Q: What does r²SCAN give for the Cu(111)/RuAl(110) interface (fcc/CsCl structure) (stacking listed from the bottom, 18:8 coincidence supercell, up to 1.3% strain, close-packed rows aligned) (remark: an idealized interface)?
A: The σ$_{Bader}$(Cu, bottom) is -1.7 e/nm² and the net charge per unit area of the upper RuAl from Bader analysis is 1.7 e/nm².

Q: What does r²SCAN with spin–orbit coupling + Boltzmann transport with a constant mean free path give for tetragonal Cu$_2$As in P4/nmm, no. 129 (r²SCAN geometry) (remark: not checked against measurements)?
A: The transverse ordinary magnetoresistance Δρ/ρ$_0$ (three-axis mean, B × mean free path = 100 T·nm) is 1.1 %, the transverse ordinary magnetoresistance Δρ/ρ$_0$ (three-axis mean, B × mean free path = 1000 T·nm) is 33 %, the orbital magnetoresistance with field parallel to current (average of three axes, B times mean free path = 100 T nm) is 0.45 % and the orbital magnetoresistance with field parallel to current (average of three axes, B times mean free path = 1000 T nm) is 12 %.

Q: What does optB88-vdW//rev-vdW-DF2 give for SiCl$_2$SiCl$_3$(ads) → SiCl$_3$(ads) + SiCl$_2$(ads) on NbSi$_2$(10-12) with Si termination (remark: not checked against measurements)?
A: The energy change of the surface reaction, each species adsorbed on its own is -0.29 eV.

Q: What does r²SCAN give for a Zn atom (neighbours O at 1.94, 2.00 and 2.03 Å; H at 1.61 Å; nearest metal Zn at 2.71 Å; 1.61 Å from the defect) at an O vacancy holding one H (charge +1; as H on metal; the missing O was bonded to 1 In and 3 Zn; nearest metals Zn at 1.6 Å, Zn at 2.3 Å, In at 2.3 Å, Zn at 2.9 Å and Zn at 3.6 Å) in a-InZnO (In:Zn = 1:2) (remark: such values missed their lab check; a learned potential made the glass; includes a lasting rearrangement of the glass)?
A: The nuclear quadrupole coupling constant C_Q of ⁶⁷Zn is 18.9 MHz and the η$_Q$ is 0.73.

Q: What does RPBE give for Al substituting for Ni at the Σ7 (321)[-111] symmetric tilt grain boundary in CsCl-type NiAl (one antisite atom per 0.92 nm²) (remark: not checked against measurements)?
A: The antisite-induced change in the ideal work of separation, per antisite atom, in the Rice-Wang model (negative if cohesion is weakened), antisite atom at the lowest-energy site on either fracture surface is -0.38 eV.

Q: What does RPBE//rev-vdW-DF2 give for anti-NiAs-type MoH (remark: not checked against measurements)?
A: The Gibbs formation energy at 200 °C under 1 bar H$_2$, from solid Mo, harmonic phonons is 0.208 eV atom⁻¹, the Gibbs formation energy at 300 °C under 1 bar H$_2$, from solid Mo, harmonic phonons is 0.241 eV atom⁻¹ and the Gibbs formation energy at 400 °C under 1 bar H$_2$, from solid Mo, harmonic phonons is 0.273 eV atom⁻¹.

Q: What does HSE06 on r²SCAN geometries give for a Ga atom (bonded to 4 O; 3.06 Å from the defect) at interstitial H (charge -1; as a hydroxyl; nearest metals Ga at 2.4 Å, Zn at 2.4 Å, Ga at 2.7 Å, Ga at 2.8 Å and Ga at 2.8 Å) in a-GaZnO (Ga:Zn = 1:1) (remark: such values missed their lab check; a learned potential made the glass; metals trap two of the electrons, and in HSE06 such forms are almost never as stable as charge +1; includes a lasting rearrangement of the glass)?
A: The gallium-71 quadrupolar coupling C_Q is 16.5 MHz.

Task: estimate the r²SCAN+rVV10 result for La-doped t-Hf$_{0.5}$Zr$_{0.5}$O$_2$ (P42/nmc) with 6.25% cation substitution, 1.56% charge-compensating and 1.56% uncompensated O vacancies per O site (0 GPa, Hf$_{15}$Zr$_{15}$La$_2$O$_{62}$ quasirandom supercell, single configuration) (remark: the tetragonal cell is distorted, and is tetragonal only on average).
Answer: crystal density 8.129 g/cm3